Crystal & Space group & Case & Method & Result \\
\hline
TiTaNb$_{2}$ & Fm-3m & - & DFT-PBEsol & DOS within ~0.2 eV of E$_{F}$ 1.792 states/eV per atom; mean Fermi velocity ⟨v$_{F}$⟩ 4.181 10⁵ m/s; polycrystalline shear modulus in the Voigt-Reuss-Hill approximation 27.04 GPa; polycrystalline Young's modulus (Hill) 77.01 GPa; C$_{11}$ 214.8 GPa; C$_{12}$ 146.6 GPa \\
Zr$_{4}$CN & Cmmm & (010) plane strained biaxially by +1% & hybrid DFT (HSE06) & DOS within ~0.2 eV of E$_{F}$ 0.429 states/eV per atom; E$_{strain}$ 4.055 meV atom⁻¹; mean in-plane stress σ$_{∥}$ (positive = tensile) 3.853 GPa \\